crystal	space group	case	theory	remark	result
indium tantalum oxide (InTaO<sub>4</sub>)	C2/m, No. 12	(001) surface plane, 6.6 Å film	HSE06	-	conduction band minimum below the vacuum level 5.45 eV
Ca2MnSbO6	P21/m	Cd substituting for Mn, 1 in 4	PBEsol	not the ground state	substitutional energy 1.57 eV
zirconium titanium niobium nitride (ZrTiNb<sub>2</sub>N<sub>4</sub>)	P3m1, No. 156	P substitutional on N (next to 3 Nb and 3 Ti), 1 in 16	SevenNet-0 (machine-learned potential)	-	substitutional energy 1.74 eV
Sr2CaAg6	-	(10-10) film, about 7 Å thick ({11-20} on the underlying hexagonal axes), with Cd for the outermost Ag	GAM	doubtful	density of electronic states g(E) within roughly 0.2 eV on either side of the Fermi level 0.713 states/eV per atom